Calculated properties

formula, symmetry, case, functional, remark, result
Ti2TaMo2, "R-3m, rhombohedral", "(0001) surface, film thickness 13.9 Å", r2SCAN+SOC, -, D(E) averaged from about 0.2 eV below to about 0.2 eV above E_F 1.159 states/eV per atom
BaSrCuGe, "R3m, rhombohedral", "(11-20) surface, film thickness 10.8 Å", EV93, -, D(E) averaged from about 0.2 eV below to about 0.2 eV above E_F 0.623 states/eV per atom
Ba2Cd, I4/mmm, "(110) surface, 11.9 Å film", r2SCAN, -, D(E) averaged from about 0.2 eV below to about 0.2 eV above E_F 1.032 states/eV per atom
La3Zn2Sn2, "Immm, orthorhombic", "(010) surface, film thickness 9.0 Å", HSE06, -, D(E) averaged from about 0.2 eV below to about 0.2 eV above E_F 0.724 states/eV per atom
Y2C electride, -, "(11-20) surface, film thickness 10.7 Å", SG4, -, D(E) averaged from about 0.2 eV below to about 0.2 eV above E_F 0.879 states/eV per atom
Ni3Si4, "R-3m, rhombohedral", -, HSE06, -, D(E) averaged from about 0.2 eV below to about 0.2 eV above E_F 0.245 states/eV per atom
VW8, "I4/mmm, tetragonal", "(110) surface, film thickness 13.3 Å", r2SCAN, doubtful, D(E) averaged from about 0.2 eV below to about 0.2 eV above E_F 0.579 states/eV per atom
HfCuGe2, "P4/nmm, tetragonal", "(101) surface, film thickness 6.9 Å", r2SCAN+SOC, -, D(E) averaged from about 0.2 eV below to about 0.2 eV above E_F 0.564 states/eV per atom
NiSe, "R-3m, rhombohedral", "2D form, 2L", optB86b-vdW, -, D(E) averaged from about 0.2 eV below to about 0.2 eV above E_F 0.799 states/eV per atom
IrNiSi, "F-43m, cubic", "(110) surface, film thickness 11.5 Å", HSE06, -, D(E) averaged from about 0.2 eV below to about 0.2 eV above E_F 0.431 states/eV per atom
Ta2W, "P-3m1, trigonal", -, optB88-vdW, -, D(E) averaged from about 0.2 eV below to about 0.2 eV above E_F 0.984 states/eV per atom; average Fermi velocity 4.674 10⁵ m/s
V3Rh7, -, "(100) film, about 13 Å thick ({110} on the underlying cubic axes), with Pt for the outermost Rh", HSE06, -, D(E) averaged from about 0.2 eV below to about 0.2 eV above E_F 0.509 states/eV per atom